Crystal & Space group & System & Functional & Remark & Result \\
\hline
Y4AlN3 & P63/mmc & (10-12) surface & r2SCAN & - & WF 2.80 eV \\
2D heterostructure YOBr/HfNI & - & - & HSE06 with r2SCAN's spin-orbit shift & - & theoretical E_g(HfNI) 1.37 eV; theoretical E_g(YOBr) 5.89 eV \\
Pm-3m RuAl(100) on Cmce LaOS(201) & - & - & r2SCAN+rVV10 & - & shortest interfacial contact distance 2.06 angstrom; interface dipole Δ 1.60 eV \\
Co2FeSi (100)/tetragonal BaTiO3 (100) stack, coincidence cell 2 & - & - & r2SCAN+rVV10 with HSE06 band edges & this method failed a lab check: a barrier's change between two metals on one substrate & Φ_Bn 0.846 eV; Φ_Bp 2.44 eV \\
R-3m SrCN2(01-12) on I-42d CuGaSe2(101), fit 3 & - & - & r2SCAN+rVV10 with HSE06 band edges & - & valence band offset E_v(SrCN2) − E_v(CuGaSe2) -0.620 eV; conduction band offset E_c(SrCN2) − E_c(CuGaSe2) 2.42 eV \\
GaN with a Hf0.6La0.4O1.54N0.17 overlayer & - & - & r2SCAN with hybrid band edges & a learned potential made the glass & valence band offset E_v(GaN) − E_v(Hf0.6La0.4O1.54N0.17) 0.0330 eV \\
Au(111) on Nb2O5(111) (B-type pentoxide structure) & - & - & r2SCAN+rVV10 with HSE06 band edges & - & Φ_Bn 0.930 eV \\
tetragonal YSi2 (001)/Cu2CdSnS4 (001) & - & - & r2SCAN+rVV10 & - & shortest interfacial contact distance 2.34 angstrom; interface dipole Δ -0.101 eV \\